DFT results

DFT-r2SCAN predicts that an H atom (neighbours Ga at 1.64 Å (which has 3 O), In at 2.22 Å (4 O), In at 2.38 Å (5 O); nearest O at 2.60 and 2.63 Å) at an O vacancy holding two H (charge 0; as two H on metals; the missing O was bonded to 2 In, 1 Ga and 1 Zn; nearest metals Ga at 1.8 Å, In at 2.2 Å, In at 2.3 Å, Zn at 2.3 Å and In at 3.6 Å) in amorphous InGaZnO4 (cooled at 270 K/ps) (remark: such values missed their lab check, which had only other elements; a learned potential made the glass) has a quadrupole coupling C_Q of ²H of 0.056 MHz and a field-gradient asymmetry η of 0.21.